Formula & Symmetry & System & observed & Functional & Remark & Result \\
\hline
rock-salt scandium monoselenide & - & - & - & PBEsol & - & density of electronic states g(E) within roughly 0.2 eV on either side of the Fermi level 0.624 states/eV per atom; ⟨v$_F$⟩ 6.417 10⁵ m/s \\
Hg4ZnS5 & R3m & (11-20) surface, 6.2 Å film & - & PBE & - & mean nearest-neighbour distance 2.450 angstrom; slab thickness between the outermost nuclei 4.551 angstrom; shortest nearest-neighbor distance 2.278 angstrom \\
monoclinic Sn$_2$Si$_5$Ge$_7$ & Cm & Si-site Ga (Ga$_{Si}$) (site 3 of 5), sublattice concentration 1/15 & - & AM05 & doubtful: it includes the strain energy of another functional's geometry & substitutional energy -0.34 eV \\
rhombohedral SiGe & R-3m & Ge-site As (As$_{Ge}$), -1% (0001) biaxial strain ({111} of the parent cubic lattice), 1 out of 14 replaced & - & PBEsol & - & substitutional energy 0.42 eV \\
hcp nickel (10-10) & P6$_3$/mmc & 10.8 Å thin film & - & PBE & - & net spin moment 0.65 μB/atom \\
CdTe (cadmium telluride) & - & (110) surface, 11.5 Å thin film & bulk CdTe (F-43m): band gap 1.56 eV (0 K) & HSE06@PBE & - & computed electronic band gap 2.02 eV \\
monoclinic barium tin sulfide (BaSnS$_2$) & P2$_1$/c & (010) surface, 11.9 Å thin film & - & LDA & - & surface energy per unit area 0.29 J/m² \\
hexagonal Cs$_6$YSc$_2$As$_3$Se$_3$ & P-62m & - & - & PBEsol & - & mass density 3.975 g/cm^3; mean nearest-neighbour distance 3.046 angstrom; lattice constant a 7.947 angstrom; unit cell dimension c 10.98 angstrom; mean bond length at the Y site for 3-fold coordination 2.758 angstrom; mean bond length at the Sc site for 3-fold coordination 2.596 angstrom \\
Al4GeO8 & C2/m & - & - & PBE0@PBE & - & computed minimum direct band gap 6.618 eV \\
orthorhombic Sb$_2$Te$_3$ (antimony(III) telluride) & Pnma & freestanding sheet, 2 monolayers & - & PBE+D4 & - & ionization potential 4.58 eV \\
monoclinic LiMnO$_2$ (lithium manganese(III) oxide) & P2/c & neutral Li self-interstitial (Li$_{i}$), 32-atom host supercell & - & PBE & doubtful & M$_{tot}$ per cell 0.080 Bohr magnetons; maximum atom-resolved spin moment 3.692 Bohr magnetons \\
NiV2O6 & C2/m & sheet, 2 layers & - & rev-vdW-DF2 & - & net spin moment 0.22 μB/atom \\
orthorhombic germanium monosulfide & - & freestanding sheet, 4 monolayers & - & r2SCAN & - & electron effective mass m* 1.55 m₀ \\
tetragonal CsO2 & I4/mmm & (001) surface, 17.9 Å film & - & PBE+D3(BJ) & doubtful: it includes the strain energy of another functional's geometry & surface energy per unit area 0.18 J/m² \\
orthorhombic Ta$_2$O$_5$ (tantala) & Cmmm & - & Ta2O5 (phase not stated): band gap 3.9 eV & PBE & - & computed electronic band gap 2.29 eV \\
rhombohedral scandium indium oxide (ScInO$_3$) & R3c & - & - & PBEsol & - & computed largest energy gap near the Fermi level 2.816 eV; computed highest occupied to lowest unoccupied eigenvalue gap 2.816 eV \\